Calculated properties

Formula & System & Theory & Remark & Quadrupole coupling C_Q of ²H [MHz] & Field-gradient asymmetry η \\
\hline
amorphous InGaZnO$_4$ with a low mass density of 4.75 g cm⁻³ & H atom (neighbours In at 1.80 Å (which has 4 O); nearest O at 2.76 and 2.79 Å) at interstitial H (charge -1; as H on metal; nearest metals In at 1.8 Å, Ga at 3.0 Å, Ga at 3.0 Å, In at 3.0 Å and Zn at 3.1 Å) & r²SCAN & such values missed their lab check, which had only other elements; a learned potential made the glass; usually not the lowest form at this charge & 0.047 & 0.08 \\